Calculated properties

1. rhombohedral CoSnH6 in R-3, rhombohedral: DFT-r2SCAN theoretical density 4.665 g/cm^3, mean distance to the closest neighbouring atom 1.597 Å, unit-cell edge length a 4.405 Å, cell parameter along the c axis 11.67 Å, ⟨d⟩ from the H site to its 2 NNs 1.736 Å
2. trigonal Pb2Bi2S5 in P-3m1, trigonal: DFT-HSE06 computed electronic band gap 0.00 eV
3. rhombohedral Mn3Pt2Fe3 in R-3m, rhombohedral, at 4.5 GPa: PBEsol+DMFT (remark: not the ground state) computed electronic band gap 0.00 eV
4. rhombohedral VZrCN in R3m, rhombohedral, +0.5% uniaxial strain along [0001]: TPSS mean atomic volume 10.7 Å³/atom
5. BaAuAlF6 in P312, at 1.5 GPa: MACE-MPA-0 (machine-learned potential) mean atomic volume 16.9 Å³/atom
6. monoclinic C20H12F2N4O4 in Cc, monoclinic: SevenNet-l3i5+D3(BJ) (machine-learned potential) mean atomic volume 9.7 Å³/atom
7. orthorhombic Li9BiSb2 in Immm, orthorhombic: GLLB-SC computed min. direct gap 1.556 eV
8. PtAgCu2Al6 in P3m1: DFT-r2SCAN compression modulus 122 GPa
9. orthorhombic Au2CuAlTe4 in Aem2, orthorhombic: DFT-PBEsol E_form -0.08 eV atom⁻¹
10. Al3PAs2 in I-4m2: DFT (LDA) E_form -0.54 eV atom⁻¹
11. Co2PtCu4 in P1: MACE-MPA-0 (machine-learned potential) mean atomic volume 12.3 Å³/atom
12. orthorhombic MgHgZnSe3 in Imm2, orthorhombic: HLE17 average electron effective mass 0.16 m₀
13. hexagonal Y2SnC in P6_3/mmc, hexagonal, -3.6% uniaxial strain along [11-20]: DFT-r2SCAN density of states N(E) averaged over approximately EF ± 0.2 eV 0.343 states/eV per atom, E_strained − E_unstrained 13.95 meV atom⁻¹, tension-positive uniaxial stress -5.495 GPa
14. orthorhombic MoRu3 in Pmm2, orthorhombic, +1% uniaxial strain along [010]: DFT-r2SCAN mean atomic volume 14.1 Å³/atom
15. monoclinic RuInO4 in P2_1/c, monoclinic, +3% biaxial strain in the (001) plane: DFT-r2SCAN spin polarisation near the Fermi level 54.17 %, maximum spin magnetic moment on a single atom 1.997 μB, mean in-plane stress σ∥ (positive = tensile) 7.190 GPa
16. orthorhombic As2S3 in Pnma, orthorhombic: r2SCAN+D3(BJ) (remark: doubtful) direction-averaged hole mass mh (harmonic mean) 1.137 m₀